DFT results

compound, space group, case, method, remark, result
amorphous SiO2 surface bearing 4.1 OH groups per nm², -, "reaction O-H* + Hf(NEtMe)4 → O-Hf(NEtMe)3* + HNEtMe (Hf(NEtMe)4 = tetrakis(ethylmethylamido)hafnium) at a full inhibitor layer of acetic acid (bound by AcOH + OH* → C2H3O2* + H2O; 3.4 per nm²), less one molecule per cell,, at a gas pressure of 10 Pa, in a 1.45 nm² simulation cell", transition-state theory on optB88-vdW//r2SCAN+rVV10, "not checked against measurements; from a constrained structure, not a true saddle; one patch of a glass that a learned potential made; the separated products may be too high; the slab has a lower form; with estimated vibrations", "log10 of the net rate per site in s⁻¹, ignoring competing reactions (150 °C) 4.1; log10 of the net rate per site in s⁻¹, ignoring competing reactions (250 °C) 3.0; log10 of the net rate per site in s⁻¹, ignoring competing reactions (350 °C) 1.3"
tetragonal (P42/nmc) Hf0.5Zr0.5O2 with La on 6.25% of the cation sites and compensating vacancies on 1.56% of the O sites, -, "clamped to the polar phase's (111) plane at -2% biaxial strain, in its own lowest orientation, one quasi-random Hf15Zr15La2O63 cell", LDA, "the same calculation in r2SCAN+rVV10 missed its lab check; the tetragonal cell is distorted, and is tetragonal only on average", "mean static permittivity (at fixed strain) 28.6; static permittivity normal to the film (at fixed strain, with its fourfold axis at about 55° to the film's normal) 27.2; lowest principal static permittivity (at fixed strain) 20.8; middle principal static permittivity (at fixed strain) 29.9; highest principal static permittivity (at fixed strain) 35.3"
Al(N(CH3)2)3I(ads) on Al3Ti(110) (Al termination), -, -, optB88-vdW//rev-vdW-DF2, the same calculation in rev-vdW-DF2 missed its lab check, "formation energy (against Al(s), CH4(g), NH3(g), HI(g) and H2(g)) 0.65 eV"
"aqueous reaction of the HF2⁻ anion with Zn(OH)(H2O)2-OIn(OH)2(H2O) (a model cluster for oxides of In, Ga, Zn or Sn, including IGZO and ITO) that breaks the Zn-O bond", -, "3 added explicit waters, c(etchant) = 1 mol/L, via initial addition of the new group to the metal", LC-ωPBE-D3(BJ)/SMD//B3LYP-D4, "this method missed its lab check; includes the metal's uptake of water; the metal may hold too few waters; forms with a further bridge, which can be much lower, were left out", Gibbs energy of the product complex relative to the separated reactants (25 °C) 1.4 kJ/mol
alpha-aluminum trifluoride, -, W dopant on an Al site, DD-RSH-CAM, the carriers may be the host's own; a charge may not be stable, highest stable charge 3 e
carbon, Fd-3m, "substitutional N, neutral charge state with 1 unpaired electron", HSE06 (partly with r2SCAN force constants) + T-matrix and Boltzmann transport, "the same calculation in r2SCAN missed its lab check; leaves out scattering by the defect's spin or reorientation; from a small supercell, whose images affect the defect strongly", threshold defect concentration (lowering the lattice thermal conductivity at 300 K by 10%) 5.5e+18 cm⁻³; threshold defect concentration (lowering the lattice thermal conductivity at 300 K by 50%) 8.6e+19 cm⁻³
polar orthorhombic (Pca21) HfO2 with Mg on 3.12% of the cation sites and compensating vacancies on 1.56% of the O sites, -, "(001) film at -1% biaxial strain, one quasi-random Hf31MgO63 cell, uniform polarization reversal through the tetragonal structure", r2SCAN, not checked against measurements, "switching barrier 73.4 meV per formula unit; energy of the reversed state relative to the start, with the dopants left in place 10.3 meV per formula unit; spontaneous polarization (half the charge switched along c) 51.6 μC/cm²"
β-Si3N4(0001) termination carrying 6.0 NH2 + 6.0 NH per nm², -, "surface N atom (bonded to 2 H and Si, and to Hf of the adsorbate; donating an H bond to N; 0.1 Å above the adsorbate-free surface's top heavy atom; one of 3 alike) beside the adsorbed product of the step Hf-N-H* + BCl3 → Hf-N-BCl2* + HCl (earlier: HfCl4 binds at N-H and loses Cl as HCl, then NH3 replaces the grafted group's Cl with NH2, releasing HCl (three times)), at a coverage of 0.67/nm²", r2SCAN ΔSCF on r2SCAN+rVV10 geometries, "its lab check passed, but had no case like this; the product may have lower forms", "core-level N 1s binding energy (from the vacuum level of the adsorbate-free surface, calibrated to one measured line) 402.25 eV; core-level N 1s binding-energy shift (relative to the substrate's own line) 1.83 eV; initial-state part of the N 1s shift (relative to the substrate's own line) 1.12 eV; final-state (screening) part of the N 1s shift (relative to the substrate's own line) 0.71 eV"
amorphous InGaZnO4, -, "In atom (bonded to 6 O; 2.28 Å from the defect) at an O vacancy (charge +2; the missing O was bonded to 1 In and 3 Zn; nearest metals Zn at 2.0 Å, Zn at 2.1 Å, In at 2.3 Å, Zn at 2.6 Å and In at 3.2 Å)", r2SCAN, "such values missed their lab check, which had only other elements; a learned potential made the glass", quadrupole coupling C_Q of ¹¹⁵In 309 MHz; field-gradient asymmetry η 0.11
"thermal ALD of CoSi2 on Si-terminated CoSi2(111) from Co(CO)3(NO), then SiH2Cl2", -, "doses: 10 Pa for 2 s then 100 Pa for 10 s, with 5 s purges", a mean-field microkinetic model on rev-vdW-DF2 (worse than guessing on published processes), "this model missed its lab check; the model has no sink for the precursor's carbon, so any that stays limits growth; saturation is unsure, as dense layers rebuild the surface; no growth of CoSi2, with solid Si3N4 favoured; that may be false, as this functional puts deposition too far uphill", net Co growth per cycle (200 °C) 0.00 atoms/nm²; net Si growth per cycle (200 °C) 0.00 atoms/nm²
Cu(acac)2 adsorbed on Al-terminated θ-CuAl2(001) precovered with 2.7 C2H5 per nm², -, "1.83 nm² cell, acac: acetylacetonate", rev-vdW-DF2, the surface itself rearranges; a bond is so stretched that an adsorbate may be little more than its pieces; it may split as it lands, Cu-O bond length within the adsorbate 1.97 Å
reaction N(CH3)2* + NH3* → HN(CH3)2* + NH2* on N-terminated ε-TaN(10-11), -, -, rev-vdW-DF2, not checked against measurements, reaction energy (each species adsorbed separately) -0.35 eV
an isolated pair of neutral Mo and Sn atoms, -, "lowest electronic state found, classical scattering by the repulsive part of the potential, Sn striking Mo at rest, by laboratory energy", scalar-relativistic r2SCAN, not checked against measurements, nuclear stopping cross section (at 224 eV) 594 eV Å²; nuclear stopping cross section (at 671 eV) 1110 eV Å²; nuclear stopping cross section (at 2237 eV) 2070 eV Å²; nuclear stopping cross section (at 6712 eV) 3380 eV Å²
"near-interface Ge dangling bond (back bonds: 2 Ge, 1 O) in Al2O3 on Ge(001)", -, "0.9 Å into the Ge from interface 1, the upper (001) face of Ge against Al2O3, total charge 0, reaction: Ge• + H2 → Ge-H + H", r2SCAN + harmonic transition-state theory, "one path at one site in one model; the released atom ends up bonded, not free; only H's modes are counted; no tunnelling; not checked against measurements", "kinetic isotope effect on the forward rate, hydrogen over deuterium (at 125 °C) 4.0; kinetic isotope effect on the forward rate, hydrogen over deuterium (at 400 °C) 2.8"
the aqueous equilibrium [MoO2(OH)2(H2O)] + Cl⁻ + H⁺ ⇌ [MoO2Cl(OH)(H2O)2], -, -, r2SCAN-D4/SMD//B3LYP-D4 with 12 explicit outer waters, "not checked against measurements, and ωB97M-V/SMD's mean absolute error on binding constants is 1.8 log units", log10 of the equilibrium constant at 25 °C 0.0
removal of one fluorine atom from an isolated RuF5 molecule to leave RuF4, -, -, r2SCAN-D4//ωB97X-D3(BJ), not checked against measurements, bond dissociation energy at 0 K 3.04 eV